revPBE+D3(BJ) gives Ga$_{2}$NAs (space group No. 160) (remark: doubtful: it includes the strain energy of another functional's geometry) a ΔE$_{f}$ of -0.03 eV atom⁻¹.

LDA gives the (100) face of InGaSeTe (space group No. 5) (t$_{film}$ = 8.4 Å) an ionization energy of 5.10 eV.